Mg2BeZnSe4 (I-42m) by DFT (LDA) → enthalpy of formation -0.95 eV/atom
strontium yttrium oxide (Fd$\bar{3}$m) by BLYP (remark: doubtful: it includes the strain energy of another functional's geometry) → enthalpy of formation -3.62 eV/atom
TaNbC (Cm) by AM05 (remark: doubtful: it includes the strain energy of another functional's geometry) → enthalpy of formation -0.61 eV/atom
dimolybdenum nitride (Pnnm) by DFT-r2SCAN → enthalpy of formation -0.31 eV/atom; vs observed: Mo2N (phase not stated): formation enthalpy = -19.5 kcal/mol (298 K)